Calculated properties

Within DFT (PBEsol), Sc$_{3}$Se$_{2}$S (Immm) (+1% uniaxial strain along [001]) is found to have a mean atomic volume of 18.9 Å³/atom.
BaSr$_{3}$Li$_{3}$AgAs$_{4}$ (Cm) was studied in PET-MAD-S 1.6 (machine-learned potential), where its ΔE$_{f}$ equals -1.15 eV atom⁻¹.
Within DFT (r2SCAN), SnCd$_{3}$Se$_{2}$Te$_{2}$ (R3m) (on the lattice of SnGe3Se2Te2) is found to have a DOS within ~0.2 eV of E$_{F}$ of 0.148 states/eV per atom.
Ca$_{3}$CoC$_{4}$ (C2/m) was studied in DFT (LDA), where its DOS within ~0.2 eV of E$_{F}$ equals 0.306 states/eV per atom.